Task: estimate the DFT (PBEsol) result for Cl<sub>2</sub>CsFHg (P2<sub>1</sub>/m, no. 11).
Answer: unit cell dimension a 7.572 Å, unit-cell parameter b 4.489 Å, lattice parameter c 8.415 Å, crystal density 5.088 g cm⁻³, average nearest-neighbor distance ⟨d<sub>NN</sub>⟩ 2.432 Å and conventional-cell β 104.9 degrees

Q: What does r2SCAN+SOC give for a neutral tungsten vacancy in Mo<sub>2</sub>NbW (P4/mmm, no. 123) (periodic cell with 32 atoms)?
A: The density of states N(E) averaged over approximately E<sub>F</sub> ± 0.4 eV is 0.630 states/eV per atom.

Task: estimate the HLE16 result for orthorhombic perovskite GaO<sub>3</sub>Y.
Answer: harmonic mean of the directional hole effective masses 1.402 mₑ

Q: What does r2SCAN+D3(BJ)-ATM+SOC give for C<sub>8</sub>NbSi<sub>7</sub> (P-4m2, no. 115)?
A: The density of states N(E) averaged over approximately E<sub>F</sub> ± 0.4 eV is 0.262 states/eV per atom.

Q: What does HSE06 hybrid DFT give for Ge4Se5O3 (P1)?
A: The E<sub>f</sub> is -0.72 eV atom⁻¹.

Q: What does DFT (PBEsol) give for a (110) slab of XA-type AlFeMn<sub>2</sub> (d<sub>slab</sub> = 8.0 Å) (remark: doubtful)?
A: The magnetic moment per atom is 0.49 μB per atom.

Q: What does r2SCAN+rVV10 give for Pb substituting for Al (next to 2 As and 2 P) in Ga4Al2P3As3 (Pm) (1 in 4)?
A: The substitutional energy is 2.55 eV.

Q: What does r2SCAN meta-GGA give for the (010) surface of NiCuAl (Cmcm) (17.6 Å film)?
A: The workfunction is 4.78 eV.